{"compound": "BiSc₂AlTe₅", "space_group": "Pm, monoclinic", "method": "r²SCAN+rVV10", "volume [Å³ per atom]": 32.7}
{"compound": "YTl2O", "space_group": "P4/nmm", "method": "r²SCAN", "volume [Å³ per atom]": 22.2}
{"compound": "NiCo₃Te₈", "space_group": "P3̄m1, trigonal", "method": "r²SCAN", "volume [Å³ per atom]": 23.5}
{"compound": "ThGaAl", "space_group": "P6̄m2, hexagonal", "method": "r²SCAN", "volume [Å³ per atom]": 22.7}
{"compound": "TaWMn₃Ge", "space_group": "P6₃mc, hexagonal", "method": "r²SCAN", "volume [Å³ per atom]": 13.5}
{"compound": "Y4As2Se3", "space_group": "Immm", "method": "r²SCAN+rVV10", "volume [Å³ per atom]": 26.8}
{"compound": "La2FeSi4", "space_group": "Amm2", "method": "r²SCAN", "volume [Å³ per atom]": 21.1}
{"compound": "Mg₁₇In₁₀O₂₈(O₂)₄", "space_group": "Cm, monoclinic", "method": "r²SCAN", "volume [Å³ per atom]": 11.2}
{"compound": "MgBeSi₂N₄", "space_group": "I4̄, tetragonal", "method": "r²SCAN+rVV10", "volume [Å³ per atom]": 9.4}
{"compound": "La₂WO₅", "space_group": "P4₂/m, tetragonal", "method": "r²SCAN", "volume [Å³ per atom]": 15.3}
{"compound": "Os₂TaAl", "space_group": "P4/mmm, tetragonal", "method": "r²SCAN", "volume [Å³ per atom]": 14.8}
{"compound": "Li₂MnGe", "space_group": "I4/mmm, tetragonal", "method": "r²SCAN", "volume [Å³ per atom]": 14.9}